Simulation summary

## ordered CdSe₀.₇₅Te₀.₂₅ (No. 156), [0001] axis strained uniaxially by +3%
bond-order (force field) results
lowest zone-centre optic mode frequency (negative when imaginary): 37.12 cm^-1

## Ga₂InO₆Y (No. 164)
r²SCAN results
lowest zone-centre optic mode frequency (negative when imaginary): 94.28 cm^-1

## GeN₂Zn (No. 160), under biaxial strain of +1.6% in the (0001) plane, other dimensions fixed
PET-MAD-S 1.6 (machine-learned potential) results
lowest zone-centre optic mode frequency (negative when imaginary): 133.5 cm^-1

## ordered InP₀.₅As₀.₅ (No. 115)
LDA results
lowest zone-centre optic mode frequency (negative when imaginary): 56.28 cm^-1

## PdTe₂, two-dimensional structure, isotropic in-plane strain of +2%
GGA-PBEsol results
lowest zone-centre optic mode frequency (negative when imaginary): 64.71 cm^-1

## MgCd2SSe2 (P-3m1)
PET-OMat-S (machine-learned potential) results
lowest zone-centre optic mode frequency (negative when imaginary): 48.01 cm^-1

## ordered Mg₀.₅Zn₀.₅SnO₃ (No. 146)
MACE-MPA-0 (machine-learned potential) results
lowest zone-centre optic mode frequency (negative when imaginary): 117.9 cm^-1

## BiInSe₃, two-dimensional structure, isotropic in-plane strain of -0.8%
GGA-PBE results
lowest zone-centre optic mode frequency (negative when imaginary): 26.91 cm^-1

## O₄Pb₃Zn (No. 99)
MACE-MPA-0+D3(BJ) (machine-learned potential) results
lowest zone-centre optic mode frequency (negative when imaginary): 24.07 cm^-1

## Al₂Ga₂In₃P₇ (No. 160)
PET-OMat-S (machine-learned potential) results
lowest zone-centre optic mode frequency (negative when imaginary): 35.17 cm^-1

## TiSiO4 (Cmmm)
PET-MAD-S 1.6 (machine-learned potential) results
lowest zone-centre optic mode frequency (negative when imaginary): 115.4 cm^-1

## AlGaSe₃ (No. 155)
LDA results
lowest zone-centre optic mode frequency (negative when imaginary): 74.17 cm^-1

## CrMoN₂ (No. 25)
GGA-PBEsol results
lowest zone-centre optic mode frequency (negative when imaginary): 185.9 cm^-1

## wurtzite AlAs (No. 186), [11̄00] axis strained uniaxially by +1.5%
GGA-PBE results
lowest zone-centre optic mode frequency (negative when imaginary): 70.26 cm^-1

## Hf₂O₈ScTa (No. 82), under biaxial strain of +3% in the (001) plane, other dimensions fixed
GGA-PBEsol results
lowest zone-centre optic mode frequency (negative when imaginary): 55.42 cm^-1
one-third of the trace of the high-frequency dielectric tensor: 5.319
isotropically averaged refractive index n(λ → ∞): 2.306
double refraction (ne − no): -0.137

## ordered Ga₀.₇₅In₀.₂₅Sb (No. 156)
GGA-PBEsol results
lowest zone-centre optic mode frequency (negative when imaginary): 29.11 cm^-1

## MoCo2Ge (Fm-3m)
GGA-PBEsol results
lowest zone-centre optic mode frequency (negative when imaginary): -71.04 cm^-1

## Hf₂LaZr (No. 25)
PET-OMat-S (machine-learned potential) results
lowest zone-centre optic mode frequency (negative when imaginary): 60.00 cm^-1

## hcp Pd, +2.25% shear deformation between [11̄00] and [0001]
GFN1-xTB (tight binding) results
lowest zone-centre optic mode frequency (negative when imaginary): 59.28 cm^-1

## cubic CdO2 (Pa-3)
GGA-PBEsol results
lowest zone-centre optic mode frequency (negative when imaginary): 79.95 cm^-1
one-third of the trace of the high-frequency dielectric tensor: 4.545
isotropically averaged refractive index n(λ → ∞): 2.132
double refraction (ne − no): 0.000

## CuPb₂S₆W (No. 87)
PET-MAD-S 1.6 (machine-learned potential) results
lowest zone-centre optic mode frequency (negative when imaginary): -47.84 cm^-1

## Al₃Ga₂N₆Y (No. 156)
GGA-PBEsol results
lowest zone-centre optic mode frequency (negative when imaginary): 79.76 cm^-1

## ordered LiCl₀.₈Br₀.₂ (No. 139), at 12 GPa
r²SCAN+rVV10 results
lowest zone-centre optic mode frequency (negative when imaginary): 81.86 cm^-1

## ordered Ti₀.₅Zr₀.₅N (No. 123), at 4 GPa
GGA-PBE results
lowest zone-centre optic mode frequency (negative when imaginary): 221.1 cm^-1

## BaPd2PSb (P4mm)
PET-MAD-S 1.6 (machine-learned potential) results
lowest zone-centre optic mode frequency (negative when imaginary): 78.04 cm^-1

## skutterudite IrSb₃, [111] axis strained uniaxially by -2.4%
SevenNet-0 (machine-learned potential) results
lowest zone-centre optic mode frequency (negative when imaginary): 51.29 cm^-1

## ordered Si₀.₅Ge₀.₂₅Sn₀.₂₅ (No. 115), -1% biaxial strain parallel to (001)
LDA results
lowest zone-centre optic mode frequency (negative when imaginary): 71.01 cm^-1

## AlCuPt₂ (No. 123), [001] axis strained uniaxially by +3.6%
LDA results
lowest zone-centre optic mode frequency (negative when imaginary): 88.28 cm^-1

## tetragonal zircon BiO₄V (No. 141)
GGA-PBEsol results
lowest zone-centre optic mode frequency (negative when imaginary): 71.05 cm^-1
one-third of the trace of the high-frequency dielectric tensor: 5.821
isotropically averaged refractive index n(λ → ∞): 2.413
double refraction (ne − no): 0.367
experiment: BiO4V (phase not stated): refractive index = 2.45 (single crystal, at 670 nm, mean refractive index)

## Al₂Pt (No. 164)
GGA-PBEsol results
lowest zone-centre optic mode frequency (negative when imaginary): 142.2 cm^-1

## ordered Cd₀.₅Hg₀.₅S₀.₅Se₀.₅ (No. 156), -1% biaxial strain parallel to (0001)
LDA results
lowest zone-centre optic mode frequency (negative when imaginary): 26.58 cm^-1

## beta-LiAl (Fd-3m), -1% biaxial strain in the (111) plane
GGA-PBEsol results
lowest zone-centre optic mode frequency (negative when imaginary): 272.0 cm^-1